Calculated properties

At the DFT (r2SCAN) level, V6WCr5 (space group No. 65) shows a DOS at the Fermi level (SOC included) of 1.04 per eV per atom and an E_coh (SOC) of 4.36 eV/atom. At the r2SCAN+rVV10 level, AgCuCdSnSe4 (space group No. 82) shows a density of states at the Fermi level of 0.003 per eV per atom. At the r2SCAN+rVV10 level, NBrCl (space group No. 2) shows an electron DOS effective mass of 4.8 mₑ, a conduction band effective density of states Nc at room temperature of 2.6e+20 per cm³, an E_CB2 − E_CB1 of 0.33 eV, an effective mass of holes of 1.8 mₑ, a density of states effective mass of holes of 2.4 mₑ and a 300 K effective density of valence-band states NV of 9.6e+19 per cm³. According to r2SCAN+rVV10 shifted to the HSE06 gap, VSe2 (space group R3m) has a long-wavelength refractive index of 3.89, an ion-clamped dielectric constant of 15.1, an index of refraction at 589 nm of 3.99, a birefringence Δn at long wavelengths of 0.796, a birefringence Δn at 589 nm of 0.115 and an absorption threshold for vertical transitions at α = 1 μm⁻¹ of 0.89 eV. According to DFT (r2SCAN), WAl12 (space group No. 204) has a stiffness coefficient c11 of 183 GPa, a stiffness coefficient c12 of 53.5 GPa and a stiffness coefficient c44 of 63.6 GPa. According to DFT (r2SCAN), BaTb2PdO5 (space group P4/mbm) has a shear modulus of 70.1 GPa, an E of 182 GPa, a Poisson's ratio of 0.30, a mass per unit volume of 8.48 g cm⁻³, an incompressibility K of 148 GPa and an elastic anisotropy index Aᵁ of 0.27. According to DFT (r2SCAN), CaZn2Ge2 (space group No. 139) has a Zn 3d orbital occupancy per atom of 10, a centroid of the occupied Zn 3d PDOS (EF = 0) of -8.19 eV, a Ge 4s orbital occupancy per atom of 1.6, a centroid of the occupied Ge 4s PDOS (EF = 0) of -9.43 eV, a Ge 4p orbital occupancy per atom of 3.9 and a centroid of the occupied Ge 4p PDOS (EF = 0) of -3.63 eV. At the r2SCAN+rVV10 level, LaYTe2 (space group No. 166) shows a bulk elastic modulus of 64 GPa. At the DFT (r2SCAN) level, BaLa2Mg2In2 (space group No. 166) shows a product of resistivity and electron mean free path along the least favourable axis of 169 ×10⁻¹⁶ Ω m². According to DFT (r2SCAN), Sr2Cu2HfSe5 (space group No. 12) has a hydrostatic pressure coefficient of the energy gap of -38.7 meV/GPa, a calculated dE_g/d ln V of 1.98 eV, a calculated direct band gap deformation potential ∂Eg,dir/∂ln V of 1.33 eV and an incompressibility K of 51.1 GPa. At the DFT (r2SCAN) level, Ba2AgAu6Ga (space group No. 166) shows an optical dielectric constant (real part, 633 nm) of -2.3 and an imaginary part of the dielectric function at 633 nm of 16. According to DFT (r2SCAN), PdGe4 (space group No. 68) has an average volume per atom of 18 A^3/atom. According to r2SCAN+rVV10, Pu3Br3Cl4 (space group No. 220) has a DOS at the Fermi level (SOC included) of 1.25 per eV per atom. At the r2SCAN+rVV10 shifted to the HSE06 gap level, K4EuGe2Se6 (space group No. 5) shows a n(589 nm, E ⊥ ab) of 2.13, a refractive index nb at 589 nm of 2.35 and an index of refraction along a at a wavelength of 589 nm of 2.37. According to DFT (r2SCAN), Zr4ZnGa (space group No. 124) has an average volume per atom of 20 A^3/atom. At the DFT (r2SCAN) level, ScTiZn6 (space group P-6m2) shows a principal component of the electric field gradient at the scandium site of 1.39 ×10²¹ V/m², an asymmetry parameter of the electric field gradient at Sc of 0.00, a magnitude of CQ(Sc) of 7.37 MHz, a highest Sc NQR frequency of 1.58 MHz, a principal component of the electric field gradient at the titanium site of 2.02 ×10²¹ V/m² and an asymmetry parameter of the electric field gradient at Ti of 0.00.